## BaSrW2O8 (space group I-4m2)
r²SCAN results
highest phonon frequency at q = 0 for the cell used in the calculation: 971.5 cm^-1

## Sn₆S₃TeSe₂ (space group Cm, no. 8)
r²SCAN results
highest phonon frequency at q = 0 for the cell used in the calculation: 192.2 cm^-1

## TiGeO₄ (space group I4₁/a, no. 88)
r²SCAN+D3(BJ)-ATM results
highest phonon frequency at q = 0 for the cell used in the calculation: 817.1 cm^-1

## In₂BrCl (space group Pm, no. 6)
r²SCAN results
highest phonon frequency at q = 0 for the cell used in the calculation: 130.5 cm^-1
ΔE_mix vs. Cmcm InCl and Cmcm InBr: 6.892 meV atom⁻¹

## VRhIn (space group P4/nmm, no. 129)
r²SCAN results
highest phonon frequency at q = 0 for the cell used in the calculation: 306.5 cm^-1

## CdZnTe₂ (space group Pmc2₁, no. 26)
PBEsol results
highest phonon frequency at q = 0 for the cell used in the calculation: 179.4 cm^-1

## KInSi2O6 (space group C2/c)
r²SCAN results
highest phonon frequency at q = 0 for the cell used in the calculation: 1028 cm^-1

## In₂GaAlN₂P₂ (space group Amm2, no. 38)
PBEsol results
highest phonon frequency at q = 0 for the cell used in the calculation: 520.8 cm^-1
ΔE_mix vs. Amm2 Ga₃AlN₂P₂ and Amm2 In₃AlN₂P₂: -3.333 meV atom⁻¹

## Na₂H₄O₂BrI (space group Pmm2, no. 25)
r²SCAN+D3(BJ)-ATM results
highest phonon frequency at q = 0 for the cell used in the calculation: 3605 cm^-1

## K₂TlInCl₈ (space group I4̄, no. 82)
r²SCAN results
highest phonon frequency at q = 0 for the cell used in the calculation: 314.4 cm^-1
ΔE_mix vs. I41/a KTlCl₄ and I41/a KInCl₄: 0.285 meV atom⁻¹

## BiInO₃ (space group Pmc2₁, no. 26)
PBEsol results
highest phonon frequency at q = 0 for the cell used in the calculation: 612.3 cm^-1

## K₂SnHfTe₂Se₂ (space group P2/m, no. 10)
r²SCAN results
highest phonon frequency at q = 0 for the cell used in the calculation: 170.4 cm^-1
ΔE_mix vs. P2/m K₂SnHfSe₄ and P2/m K₂SnHfTe₄: 30.41 meV atom⁻¹